{"compound": "cubic scandium oxide", "system": "nitrogen interstitial defect (N_i)", "method": "hybrid DFT (HSE06)", "N–O nearest-neighbour bond length for charge +3 [Å]": 1.26, "N–O nearest-neighbour bond length for charge +2 [Å]": 1.35, "N–O nearest-neighbour bond length for charge +1 [Å]": 1.44, "N–O nearest-neighbour bond length for charge 0 [Å]": 1.33, "N–O nearest-neighbour bond length for charge -1 [Å]": 1.43}
{"compound": "hafnium silicate (HfSiO4)", "space_group": "I4_1/amd", "system": "nitrogen interstitial defect (N_i)", "method": "DD-RSH-CAM", "remark": "the guest may have taken a host atom's site; this charge state isn't settled", "N–O nearest-neighbour bond length for charge +5 [Å]": 1.21}
{"compound": "t-zirconia", "system": "nitrogen interstitial defect (N_i)", "method": "DD-RSH-CAM", "remark": "this charge state isn't settled", "N–O nearest-neighbour bond length for charge +5 [Å]": 1.35}